Calculated properties

CsMnPuCl6 (#149)
functional: r2SCAN+U
nearest-neighbour bond length d(Mn–Cl): 2.56 angstrom
nearest-neighbour bond length d(Pu–Cl): 2.74 angstrom
nearest-neighbour bond length d(Cs–Cl): 3.50 angstrom

FeHfF6 (#71)
functional: r2SCAN+U
nearest-neighbour bond length d(Hf–F): 1.99 angstrom
nearest-neighbour bond length d(Fe–F): 2.05 angstrom

Sr2MgIr2 (#71)
functional: r2SCAN meta-GGA
d_NN(Ir–Ir): 2.55 angstrom
nearest-neighbour bond length d(Mg–Ir): 2.71 angstrom
nearest-neighbour bond length d(Sr–Ir): 3.20 angstrom

La2MnScS6 (#14)
functional: r2SCAN meta-GGA
nearest-neighbour bond length d(Mn–S): 2.35 angstrom
nearest-neighbour bond length d(Sc–S): 2.50 angstrom
nearest-neighbour bond length d(La–S): 2.90 angstrom

scheelite ScVO4
functional: r2SCAN meta-GGA
nearest-neighbour bond length d(V–O): 1.73 angstrom
nearest-neighbour bond length d(Sc–O): 2.19 angstrom

CaRhIr2Al4 (#166)
functional: r2SCAN meta-GGA
nearest-neighbour bond length d(Rh–Al): 2.43 angstrom
nearest-neighbour bond length d(Ir–Al): 2.51 angstrom
nearest-neighbour bond length d(Ca–Al): 3.10 angstrom

Ir3Cu2 (#166)
functional: r2SCAN meta-GGA
nearest-neighbour bond length d(Ir–Cu): 2.62 angstrom

Pd2TeSe3 (#12)
functional: r2SCAN+rVV10
nearest-neighbour bond length d(Pd–Se): 2.53 angstrom
nearest-neighbour bond length d(Pd–Te): 2.65 angstrom

C13H19N3S2 (#2)
functional: r2SCAN+rVV10
nearest-neighbour bond length d(H–N): 1.03 angstrom
nearest-neighbour bond length d(C–H): 1.08 angstrom
nearest-neighbour bond length d(C–N): 1.30 angstrom
d_NN(C–C): 1.37 angstrom
nearest-neighbour bond length d(C–S): 1.67 angstrom

RaGaAtO6 (#149)
functional: r2SCAN meta-GGA
nearest-neighbour bond length d(At–O): 2.00 angstrom
nearest-neighbour bond length d(Ga–O): 2.00 angstrom
nearest-neighbour bond length d(Ra–O): 2.78 angstrom

FeCl4 (#65)
functional: r2SCAN+U+rVV10
nearest-neighbour bond length d(Fe–Cl): 2.28 angstrom

Na4PdIn3O8 (C2/m)
functional: r2SCAN meta-GGA
nearest-neighbour bond length d(Pd–O): 2.08 angstrom
nearest-neighbour bond length d(In–O): 2.16 angstrom
nearest-neighbour bond length d(Na–O): 2.32 angstrom